Simulation summary

AlN in non-crystalline form, reaction Al-N + CH3OH → Al-OCH3 + H-N of one molecule with one Al-N bond, d(Al–N) = 1.92 Å, chosen as typical, attacked AlN_4 site, leaving N coordinated by 4 Al (102°, 106°, 124° to the bond), clean host, no molecule yet / r2SCAN+rVV10 (remark: a learned potential made the glass) / attacked-Al Bader charge: 2.40 e / Bader charge of the leaving nitrogen: -2.39 e
LaAlO₃ in non-crystalline form, reaction Al-O + HF → Al-F + H-O of one molecule with one Al-O bond, at one 1.76 Å bond picked for a low product, with the attacked Al bonded to 4 O, and the leaving O to 2 Al and 1 La at angles of 95° and 121° to the bond, in the product / r2SCAN+rVV10 (remark: a learned potential made the glass; other bonds change too; the molecule falls apart with no barrier; the attacked bond doesn't fully break) / attacked-Al Bader charge: 2.51 e / Bader charge of the leaving oxygen: -1.55 e / Bader charge on the F atom of the molecule: -0.87 e / partial charge (Bader) on the transferred H: 0.66 e